With r2SCAN-D4/SMD//B3LYP-D4, we obtain for Ge–O bond cleavage in GeH₂(GeH₃)–OH (germanium cluster model) by HCl in aqueous solution (3 additional explicit water molecules, 1 M preassociated etchant, associative pathway) (remark: this method missed its lab check) a largest free energy barrier at 25 °C measured from the reactants or any preceding minimum of 24.2 kJ/mol and a log10 of the Eyring rate constant per bond (s⁻¹) at 25 °C and 1 M preassociated etchant of 8.6.
Calculations on h-BN-like bulk Al₀.₇₅Sc₀.₂₅N (layers kept flat) with 4.17% cation-site Zn and 4.17% anion-site O substitution (fully relaxed, single Al₃₄Sc₁₂Zn₂N₄₆O₂ SQS) with r²SCAN (remark: not checked against measurements) yield a ΔE vs. wurtzite (B4) of 140.8 meV per formula unit.
With CCSD(T)//ωB97X-D3(BJ), we obtain for the gas-phase dissociative ionization e⁻ + GeH2(iBu) → GeH(iBu) + H⁺ + 2 e⁻ (remark: not checked against measurements) a thermochemical onset at 0 K of 15.99 eV.
Calculations on gaseous Si2H5⁻ (singlet, anion of: disilanyl radical) with ωB97X-D3(BJ) yield a zero point energy (ZPE) of 1.041 eV, a lowest harmonic vibrational frequency of 170 cm⁻¹ and a max. harmonic vib. freq. of 2108 cm⁻¹.
With r2SCAN+rVV10, we obtain for a shorted capacitor of monoclinic (P21/c) ZrO2 (001) between Ru(0001) electrodes (8 cation planes thick, clamped to the polar phase's lattice, twofold axis a along the polar phase's long axis, hcp Ru strained to fit the film, abrupt single-domain model) (remark: not checked against measurements) a minor principal strain imposed on the electrode to fit the film (positive in tension) of -5.5 % and a major principal strain imposed on the electrode to fit the film (positive in tension) of 3.2 %.
Calculations on an O₂Si≡Si• centre near the SiO₂/Si(001) interface, model 2 (0.9 Å into the amorphous SiO2 from interface 1, total charge 0, reaction: Si-H + HF → Si-F + H2) with r2SCAN+rVV10 + transition-state theory with a kT/h prefactor (remark: one path at one site in one model; not checked against measurements) yield a log10 of the ZPE-corrected reverse rate constant in s⁻¹ at 125 °C of -20.8 and a log10 of the ZPE-corrected reverse rate constant in s⁻¹ at 400 °C of -6.8.
Calculations on Si-for-Mo substitution in a freestanding monolayer of MoSi₂N₄ with HSE (remark: such sites, shapes and spins missed their lab check) yield a spin magnetic moment per supercell, charge state -1 of 1 μB and a spin magnetic moment per supercell, charge state -2 of 0.0 μB.
With HSE06 ΔSCF on r2SCAN+rVV10 geometries, we obtain for a C atom (in C2H3O2; bonded to 2 O and C) of reacted acetic acid (split into C2H3O2 (on In) and H (on O)) on pristine bixbyite-type In₂O₃(111) (coverage = 0.56/nm2) (remark: other products may be lower; less sure, as electrons probably drifted into a level that the hole pulls down) a C 1s core-level binding energy (CLBE, from the surface's pre-adsorption vacuum level, aligned to one measured peak) of 294.20 eV.
Calculations on the loss of one H atom from adsorbed CH₂NC to the Co/Si-terminated CoSi(100) surface, leaving CHNC* and H* with RPBE//rev-vdW-DF2 (remark: not checked against measurements) yield a ΔE_rxn (species adsorbed separately) of 0.42 eV.
With r2SCAN with a full core hole, we obtain for an O atom (neighbours Ga at 1.85 Å (which has 4 O), Ga at 1.93 Å (5 O), In at 2.23 Å (5 O); 2.57 Å from the defect) at an O vacancy (charge 0; the missing O was bonded to 1 In, 1 Ga and 1 Zn; nearest metals Zn at 1.7 Å, In at 1.8 Å, Ga at 2.4 Å, Zn at 2.9 Å and In at 3.2 Å) in amorphous oxide with a metal composition of In:Ga:Zn = 2:1:2 (remark: such values missed their lab check; a learned potential made the glass) a defect-induced shift of the same atom's O K-edge onset of -0.25 eV and an O K-edge XAS spectral centroid relative to that of the same atom in the absence of the defect of -0.17 eV.
With optB88-vdW//rev-vdW-DF2, we obtain for the ring-opening step cyclo[BBB]* → BBB* on the Rh(111) surface (remark: not checked against measurements) a ΔE_rxn (species adsorbed separately) of -0.94 eV.
With r2SCAN+rVV10//rev-vdW-DF2, we obtain for the reaction CH3C(CH)CH2* → CH3C(CH)CH* + H* on N-terminated ε-TaN(10-11) (remark: not checked against measurements) a ΔE_rxn (species adsorbed separately) of -0.56 eV.
Calculations on a vacuum-separated Hf₀.₅Zr₀.₅O₂ (001) slab containing 6 cation planes and constructed from the non-centrosymmetric orthorhombic structure (space group Pca2_1) (polar axis c, Hf and Zr in alternate planes, with 1 × (O replaced by N on the positive face and O replaced by F on the negative face) per 26 Å² cell) with r2SCAN+rVV10 (remark: not checked against measurements; the k-mesh can miss a band edge) yield an ionisation potential at the positive polar surface of 7.39 eV, an ionisation energy at the polarisation's negative face of 6.94 eV, an electron affinity of the positive polar surface of 3.87 eV, an Eea (negatively polarised face) of 3.41 eV and a theoretical band gap (counting any surface states) of 3.5 eV.
Calculations on the gas-phase reaction ZnMe(NMe2) → ZnMe + NMe2 with a collision-limit estimate on CCSD(T)//PBE0-D3(BJ) (remark: not checked against measurements) yield a log10 of an upper bound on the high-pressure rate constant in s⁻¹ at 200 °C of -15.6, a log10 of an upper bound on the high-pressure rate constant in s⁻¹ at 300 °C of -9.7 and a log10 of an upper bound on the high-pressure rate constant in s⁻¹ at 400 °C of -5.5.
With HSE06-D3(BJ)//r2SCAN+rVV10, we obtain for tricarbonyl(2,3-dimethylbutadiene)ruthenium adsorbed on β-Si₃N₄(0001) slab carrying 6.0 OH and 6.0 NH surface groups per nm² (1.50 nm² periodic slab model) (remark: not checked against measurements; the slab has a lower form) an energy change on adsorption of the intact molecule (negative if bound) of -0.68 eV.
Calculations on the aluminum vacancy in Al₂La [Fd3̄m] with r2SCAN + transition-state theory with r2SCAN vibrations (remark: this method missed its lab check on diffusion in compounds) yield a log10 of the defect diffusion coefficient in cm²/s at 300 °C of -10.1.
Calculations on the reaction F* + H* → HF(g) (recombinative desorption) at the two atoms of one dimer (Si-F and Si-H) on otherwise H-covered Si(001)-2×1 (2.36 nm² cell) with HSE06-D3(BJ)//r2SCAN+rVV10 with a CCSD(T) cluster correction (remark: r2SCAN+rVV10 missed its lab check on barriers; the saddle may be that of another motion) yield an Ea of 2.96 eV, a reverse barrier from the adsorbed products of 0.01 eV and an overall barrier height including desorption, max(Ej − Ei) over all states i and later states j of 3.14 eV.
Calculations on a C atom (in C6H16HfN2; bonded to 2 H, N and C; one of 2 alike) of the adsorbed product of the step O-Hf(NEtMe)3* + H → O-Hf(NEtMe)2* + HNEtMe (earlier: Hf(NEtMe)4 binds at O-H and loses NEtMe as HNEtMe) on α-cristobalite SiO2(101) with 4.9 single silanols per nm² (coverage 0.61 per nm²) with r2SCAN ΔSCF on r2SCAN+rVV10 geometries (remark: its lab check passed, but had no case like this; the product may have lower forms) yield a C 1s core-level binding energy (CLBE, from the surface's pre-adsorption vacuum level, aligned to one measured peak) of 290.84 eV.
Calculations on magnesium-doped tetragonal ZrO₂ (space group P42/nmc) with Mg on 3.12% of its cation sites and compensating vacancies on 1.56% of its O sites (+2% biaxial strain relative to the polar phase's (111) plane, lowest-energy orientation for this phase, one Zr₃₁MgO₆₃ SQS cell) with r2SCAN+rVV10 (remark: not checked against measurements; the tetragonal cell is distorted, and is tetragonal only on average) yield an average high-frequency dielectric constant ε∞ of 4.98.
Calculations on the [Pt(NH₃)(H₂O)₃]2+ cation in aqueous media (square-planar geometry, singlet state) with B3LYP-D4/C-PCM with no outer waters yield a d(Pt–NH3) of 2.023 Å, a shortest Pt–O(water) distance of 2.044 Å and a greatest platinum–oxygen bond length to an aqua ligand of 2.085 Å.
Calculations on the AlCl₃ adsorption complex on clean Ru(101̄0) (intact molecule, surface coverage 1.09 nm^-2) with vdW-DF2 (remark: the same calculation in r2SCAN+rVV10 missed its lab check) yield an adsorption energy referenced to half a gas-phase Al₂Cl₆ molecule of -1.56 eV.
With LDA, we obtain for wz-AlN:Mg,Ti with 16.7% Mg and 16.7% Ti as percentages of all cation sites ((0001)-oriented film at -2% biaxial strain, single Al₃₂Mg₈Ti₈N₄₈ special quasirandom structure, monodomain) (remark: not checked against measurements) a piezoelectric stress constant e33 of 1.50 C/m2, a piezoelectric stress constant e31 of -0.73 C/m2, a piezoelectric stress constant e15 of -0.41 C/m2 and an effective piezoelectric stress coefficient e31,f of a clamped film of -1.37 C/m2.
With r2SCAN on r2SCAN+rVV10 geometries, we obtain for an F atom (bonded to Si of the surface; one of 3 alike) of reacted ClF3 (split into Cl (on Si) and 3 × F (on Si)) on bare NiSi(010), in the setting Pnma, whose b is the shortest axis (coverage 0.89 per nm²) (remark: the thin slab distorts; the surface is metastable, as it has a lower form; other products may be lower) a ground-state partial charge on F from Bader analysis of -0.85 e, a Bader atomic charge q(F) in the core-hole final state, hole charge counted of -0.07 e and a Bader electrons gained by the adsorbate upon core-hole creation (overestimates the charge transfer) of 0.29.
Calculations on MoAl₃ [C2/m] with rev-vdW-DF2 yield an enthalpy of formation at 298 K (harmonic approximation) of -0.303 eV atom⁻¹.